Calculated properties

When a (100)-oriented GdFeO3-type BaZrS3 surface (3.5 Å film) is calculated with r2SCAN meta-GGA, the surface energy per unit area is 0.89 J/m2.
When a (11-20)-oriented TiAlN2 surface (space group P3m1, trigonal) (4.7 Å film) is calculated with r2SCAN meta-GGA, the density of electronic states g(E) within roughly 0.2 eV on either side of the Fermi level is 0.411 states/eV per atom.
When a (100)-oriented In2GaP3 surface (space group I-4m2, tetragonal) (10.1 Å film) is calculated with GGA-PBEsol, the computed band gap Eg is 0.87 eV.
We ran DFT-LDA on a (111)-oriented Au surface (11.8 Å film) and found that its density of electronic states g(E) within roughly 0.2 eV on either side of the Fermi level is 0.312 states/eV per atom.
When Pb4S3O (space group Pm, monoclinic) is calculated with DFT-LDA (remark: doubtful: it includes the strain energy of another functional's geometry), the mixing energy relative to PbO and PbS in the Pbcm structure is 112.9 meV per atom.
We ran GGA-PBE on TiNbAl6 (space group Cmmm, orthorhombic) and found that its density of electronic states g(E) within roughly 0.4 eV on either side of the Fermi level is 0.330 states/eV per atom.
When KLaSiS4 (space group P2_1/m, monoclinic) is calculated with HSE06@PBE, the computed width of the largest electronic gap close to EF is 3.796 eV and the computed highest occupied to lowest unoccupied eigenvalue gap is 3.796 eV.
When CsKSiF6 (space group F-43m, cubic) is calculated with DFT-LDA, the maximum zone-centre phonon frequency ω_max of the modelled cell is 735.9 cm⁻¹, the Hill-averaged shear modulus GH is 7.75 GPa, the Hill-averaged Young's modulus is 21.21 GPa, the mixing energy relative to Cs2SiF6 and K2SiF6 in the Fm-3m structure is 27.25 meV per atom, the Poisson's ratio from the Hill-averaged bulk and shear moduli is 0.369 and the polycrystalline longitudinal elastic wave velocity vl is 3.223 km s⁻¹.
When PtCu5 (space group P-3m1, trigonal) is calculated with PET-OMat-S (machine-learned potential), the volume per atom is 12.7 Å³/atom.
We ran SCAN on ordered SnS1.5Te0.5 (space group R-3m, rhombohedral) (remark: doubtful: it includes the strain energy of another functional's geometry) and found that its ΔHf is -0.32 eV/atom.
We ran revTPSS on BaNbO3 (space group P6_3/mmc, hexagonal) (remark: doubtful: it includes the strain energy of another functional's geometry) and found that its ΔHf is -2.69 eV/atom.
We ran MACE-MPA-0 (machine-learned potential) on the neutral C vacancy (V_C) in Nb2CO (space group R-3m, rhombohedral) (28-atom cell, from the pure elements) and found that its formation energy E_f is 1.07 eV.
When a free-standing 2D crystal of ordered AlSe0.5S0.5 is calculated with RPBE (remark: doubtful), the electron affinity χ is 3.86 eV.
When a free-standing 2D crystal of alpha-GaTe (2 layers) is calculated with DFT-LDA, the ionisation energy is 5.12 eV. In experiments on GaTe (C2/m), the ionisation energy is 4.95 eV.
We ran DFT-LDA on a neutral S antisite on the Mo site (S_Mo) (site 2 of 3) in TaMo3S8 (space group Pmm2, orthorhombic) (24-atom cell) and found that its density of electronic states g(E) within roughly 0.4 eV on either side of the Fermi level is 0.373 states/eV per atom.
We ran GGA-PBEsol on In2GaAlO6 (space group Cm, monoclinic) and found that its average distance between Ga and its 4 nearest neighbours is 1.940 angstrom and its average distance between In and its 4 nearest neighbours is 2.104 angstrom.